Calculated properties

| crystal | functional | remark | calculated band gap Eg of the first layer [eV] |
|---|---|---|---|
| InAlN (In fraction 0.1875)/In₀.₀₆₂₅Al₀.₆₈₇₅Ga₀.₂₅N interface, strained to GaN (101̄0) | HSE06 with spin–orbit coupling | the electron barrier from the first layer into the second missed its lab check | 3.803 |